formula, symmetry, system, theory, remark, result
cubic indium phosphide, F-43m, "antisite In on the P sublattice, charge +1, spin 3/2, about Td symmetry, nucleus: In with 3 P at 2.54 Å and 1 In at 2.84 Å, 2.84 Å from the atom with the most spin, mean of 4 alike", DD-PBE0 on HSE06 geometries, the isotropic part lacks core polarization, isotropic ¹¹⁵In hyperfine coupling a 109 MHz; axial ¹¹⁵In hyperfine coupling b (A∥ = a + 2b) 32.8 MHz
In-Ga-O in the amorphous phase (In:Ga at. ratio 1:1), -, "O atom (bonded to 2 In and 1 Ga; 3.42 Å from the defect) at an O vacancy (charge 0; the missing O was bonded to 3 In and 1 Ga; nearest metals In at 1.6 Å, In at 2.0 Å, Ga at 2.4 Å, In at 2.4 Å and In at 3.7 Å)", r2SCAN, not checked against measurements; a learned potential made the glass; with the core hole its sign may differ, initial-state O 1s binding-energy shift (relative to its element's mean in the defect-free film) -0.34 eV; initial-state O 1s binding-energy shift (relative to the same atom without the defect) -0.17 eV
CuAu-ordered AlAs2Ga, P-4m2, "Mn replacing Al, ordered phase of the alloy", HSE06, this method missed its lab check, highest stable charge 0.00 e; lowest stable charge -1 e
lone vanadium adatom on suspended monolayer 1H-MoSe2 with one Mo vacancy and its entire first Se coordination shell of six atoms also vacant, -, -, RPBE on r2SCAN+rVV10 geometries, not checked against measurements; the top is a crossing of two electronic states; the empty opening is metastable; leaving the opening costs more, barrier to pass through the sheet from its deepest site 0.79 eV
wet-etch step in which aqueous OH⁻ and N(CH3)4⁺ together break the Ge-Si bond of the SiGe model GeH2(OH)-SiH3, -, "3 extra explicit H2O, [preassociated etchant] = 1 M, associative mechanism", r2SCAN-D4/SMD//B3LYP-D4, this method missed its lab check; the change with temperature is unreliable; ωB97M-V's barriers for Ge and SiGe are far above those from measured etch rates, "log10 of the Eyring rate per bond in s⁻¹ (80 °C, 1 mol/L of preassociated etchant) -2.0"
In_Al defect near the interface between amorphous Al2O3 and the amorphous InGaZnO4 beneath it, -, "at a depth of 0.4 Å in amorphous Al2O3 from interface 2, 4-fold coordinated by O", TASK, one site in one model; shallow levels aren't counted, stable charge across the gap of amorphous InGaZnO4 0.00 e
tantalum carbide (TaC), Fm-3m, "self-supporting film (orientation (100), thickness 1.12 nm), conduction along [001] at 300 K, 5 atomic planes thick", r2SCAN, not checked against measurements, ballistic conductance per width 13.8 G₀/nm; ballistic conductance per cross-sectional area 0.959 ×10¹⁵ S/m²; ratio to the bulk's ballistic conductance per area 1.02; ratio to the bulk's conductivity (at the same constant relaxation time) 0.841
hexagonal boron nitride, -, "defect pair of Si replacing B and C replacing B, at the measured lattice, charge +1, spin 1/2, about C1 symmetry, nucleus: B with 3 N at 1.43 to 1.46 Å, 2.64 Å from the atom with the most spin", PBEsol on HSE06 geometries, -, isotropic ¹¹B hyperfine coupling a -1.54 MHz; axial ¹¹B hyperfine coupling b (A∥ = a + 2b) -0.67 MHz; quadrupole coupling eQVzz/h of ¹¹B 3.39 MHz; net spin on the atom (in its Voronoi cell) 0.008 electrons
bulk AlP (F-43m) in which 1.56% of the aluminum sites are occupied by magnesium (impurity density 3.8×10²⁰ cm⁻³), -, "periodically doped with neutral impurities, r2SCAN cell parameters from before doping, excluding SOC", LAK on r2SCAN geometries, not checked against measurements, Fermi level below the valence band edge 0.069 eV; Fermi level below the conduction band edge 2.420 eV
polar Pca2₁ phase of HfO2 with 6.25 cat.% Nd and compensating vacancies on 1.56% of O sites, -, "(001) film, in-plane biaxial strain 0%, a single quasi-random Hf30Nd2O63 configuration", r2SCAN+rVV10, not checked against measurements, mean static permittivity (at fixed strain) 21.6; static permittivity normal to the film (at fixed strain) 22.7; mean optical permittivity 4.70; static permittivity along the long axis a (at fixed strain) 19.2; static permittivity along b (at fixed strain) 22.8; static permittivity along the polar axis c (at fixed strain) 22.7
N replacing O near the interface between an Al2O3 overlayer and Al0.25Ga0.75N(0001), -, "depth 0.7 Å in the amorphous Al2O3 from interface 1 (Ga-polar (0001) Al0.25Ga0.75N/a-Al2O3), site with 2 Al and 1 Ga neighbours", HISS, one site in one model; the same calculation in HSE06 missed its lab check, transition level above valence band of Al0.25Ga0.75N (+2/+1) 1.02 eV; transition level above valence band of Al0.25Ga0.75N (+1/0) 1.61 eV; transition level above valence band of Al0.25Ga0.75N (0/-1) 3.00 eV
fluorinated m-HfO2(-111) with 18.3 F/nm², -, "ligand transfer F* + SiHCl(CH3)2 → H* + SiFCl(CH3)2, which hands H to a top Hf atom (originally bonded to 5 F and 3 O), 1.31 nm^2 surface supercell", HSE06-D3(BJ)//r2SCAN+rVV10, "not checked against measurements; the product has a lower form; the starting site has a lower form; the surface is metastable, as it has a lower form", reaction energy (from the separated reactants to the separated products) 0.73 eV; desorption energy of the gaseous product 0.60 eV
clean α-Al2O3(0001) surface, -, "Cl atom (in Cl3Si; bonded to Si) of the adsorbed product of the step SiCl3* → SiCl2* + Cl* (earlier: Si2Cl6 dissociates at its bond to SiCl3; SiCl3 = trichlorosilyl), surface coverage 0.73 nm⁻²", HSE06 ΔSCF on r2SCAN+rVV10 geometries, "its lab check passed, but had no case like this; the product may have lower forms", "core-level Cl 2p3/2 binding energy (from the vacuum level of the adsorbate-free surface, calibrated to one measured line) 204.06 eV"
protolytic elimination of CH4 from Nb(CH3)3Cl2 + N2H4 to form Nb(NH2NH)(CH3)2Cl2 in the gas phase, -, -, transition-state theory with Eckart tunneling on CCSD(T)//ωB97X-D3(BJ), "the same calculation in ωB97M-V missed its lab check on rates; its basis overbinds saddles with such heavy atoms, so the barrier is probably too low", "log10 of the rate constant in cm³ molecule⁻¹ s⁻¹ (100 °C, high-pressure limit) -16.6; log10 of the rate constant in cm³ molecule⁻¹ s⁻¹ (200 °C, high-pressure limit) -16.4; log10 of the rate constant in cm³ molecule⁻¹ s⁻¹ (300 °C, high-pressure limit) -16.2; log10 of the rate constant in cm³ molecule⁻¹ s⁻¹ (400 °C, high-pressure limit) -16.1"
amorphous phase of InGaZnO4 (3 K/ps quench), -, "Zn atom (bonded to 4 O; 2.40 Å from the defect) at interstitial H (charge +1; as a hydroxyl; nearest metals Zn at 2.3 Å, Zn at 2.4 Å, Zn at 2.5 Å, Ga at 2.6 Å and In at 2.9 Å)", LAK on r2SCAN geometries, such values missed their lab check; a learned potential made the glass; includes a lasting rearrangement of the glass, quadrupole coupling C_Q of ⁶⁷Zn 17.0 MHz
Ru(CH3CH(CH2)CH3)F4(ad) → RuF4(ad) + CH3CH(CH2)CH3(ad) on RuAl(110) (Al/Ru termination), -, -, r2SCAN+rVV10//rev-vdW-DF2, this method puts whole depositions too far uphill; the energy of spin polarization is rev-vdW-DF2's; the slab's lower magnetic state isn't used, reaction energy (each species adsorbed separately) -0.59 eV
α-cristobalite SiO2(101) with 4.9 single silanols per nm², -, "reaction Ga-O-H* + SiCl4 → Ga-O-SiCl3* + HCl (next cycle's ligand exchange; following O-H* + GaMe3 → O-GaMe2* + CH4 and then O-GaMe2* + H2O → O-GaMe(OH)* + CH4 and then O-GaMe(OH)* + H2O → O-Ga(OH)2* + CH4; the grafted Ga is bonded to one O and one OH of the surface), 1.63 nm² cell", rev-vdW-DF2//r2SCAN+rVV10, r2SCAN+rVV10 missed its lab check on barriers; a lower path may exist; the saddle covers only part of the step; the starting surface has a lower form, "activation barrier (from the adsorbed state) 0.42 eV; transition-state energy (relative to the separated reactants) -0.04 eV; reverse barrier (from the adsorbed products) 0.85 eV; overall barrier (largest rise from any state to a later one, desorption included) 0.42 eV"
Ti diffusion along the coincidence interface of Ru(0001) with Ti-terminated TiN(111), -, "matched at 16:13 surface cells, rotated by 13.9°, TiN strained by 0.3% and 0.3%", PBEsol, the same calculation in r2SCAN missed its lab check; an idealized interface, "activation energy including any defect formation (along [2-1-10]) 4.32 eV; activation energy including any defect formation (along [01-10]) 4.32 eV; activation energy in the easiest direction minus the bulk's -1.00 eV; activation energy in the easiest direction minus the bulk's, plus the segregation energy -1.20 eV"
"Si3N4(0001) (β phase, NH2: 6.0 nm⁻², NH: 6.0 nm⁻²)", -, "C atom (in C4H12N2Si; bonded to 2 H and N) of the adsorbed product of the step N-SiH(NMe2)2* + H → N-SiH(NMe2)(NMeCH2)* + H2 (earlier: SiH(NMe2)3 binds at N-H and loses NMe2 as HNMe2), surface coverage 0.67 nm⁻²", r2SCAN+rVV10, the product may have lower forms, bond length C-H 1.08 Å; bond length C-N 1.38 Å; height above the adsorbate-free surface's top heavy atom 2.8 Å
Si4O5N2/Si(001), -, Si atom (bonded to 1 N at 1.80 Å and 3 Si at 2.29 to 2.45 Å; 1.0 Å from the defect's centre; 1.3 Å into the amorphous Si4O5N2 from the interface) at an N vacancy (charge -1; 1.6 Å into the amorphous Si4O5N2 from the interface) in a stack, PBEsol ΔSCF on HSE06 geometries, atoms' shifts narrowly missed their lab check; one small model of the interface; the frozen core made Si's shifts 12% too large in test molecules; includes this model's interface dipole, final-state (screening) part of the Si 2p shift (relative to the mean line inside the Si without the defect) 0.46 eV
"bare, distorted (100) surface of cubic TaN", -, "surface Ta atom (bonded to 5 N, and to Si of the adsorbate; 0.6 Å below the adsorbate-free surface's top heavy atom) beside intact adsorbed Si2Cl6, surface coverage 0.65 nm⁻²", r2SCAN+rVV10, "the thin slab distorts; the surface is metastable, as it has a lower form; partly dissociated, with a bond stretched by over 18%", shortest bond length Ta-N 2.19 Å; longest bond length Ta-N 2.35 Å; bond length Ta-Si (to the adsorbate) 2.82 Å
zinc-blende gallium arsenide, -, "Au replacing Ga, minimum-energy configuration at every charge state", r2SCAN, -, "relaxation volume (charge -1, Fermi level at the valence band top) 4.3 Å³; relaxation volume (charge -1, Fermi level at the conduction band bottom) -13.5 Å³; slope of the formation energy with tensile biaxial strain in the (001) plane (charge -1, Fermi level at the valence band top, minimum over orientations) -87 meV/%; slope of the formation energy with tensile biaxial strain in the (001) plane (charge -1, Fermi level at the valence band top, maximum over orientations) 10 meV/%; slope of the formation energy with tensile strain under uniaxial stress along [110] (charge -1, Fermi level at the valence band top, minimum over orientations) -43 meV/%; slope of the formation energy with tensile strain under uniaxial stress along [110] (charge -1, Fermi level at the valence band top, maximum over orientations) 5 meV/%"
elementary step Si3H8* → SiH3SiH2SiH2* + H* on tetragonal WSi2(112) (Si termination) with CO pre-adsorbed at 9.6 per nm², -, cell cross-section 1.24 nm^2, harmonic transition-state theory on r2SCAN+rVV10//rev-vdW-DF2, "the same calculation in rev-vdW-DF2 missed its lab check on clean surfaces' barriers; the layer has a lower arrangement that the search missed; the surface itself rearranges; counts from the reactant's rearranged layer; the top may be too high, as its layer is in a higher form than the reactant's; the search may have missed a lower arrangement of the layer; may include a further rebuilding of the surface; the layer is metastable; only an estimate, as no saddle converged", "log10 of the reaction probability per collision from the gas (300 °C, if the layer doesn't block it) -15.4"
individual N atom on the (110) surface of Ir, -, -, transition-state theory on PBEsol, the same calculation in r2SCAN+rVV10 missed its lab check on barriers, rate per path of hopping in the easiest direction (25 °C) 9.1e-08 s⁻¹; rate per path of hopping in the easiest direction (100 °C) 0.0011 s⁻¹; rate per path of hopping in the easiest direction (250 °C) 48 s⁻¹; rate per path of hopping in the easiest direction (400 °C) 18000 s⁻¹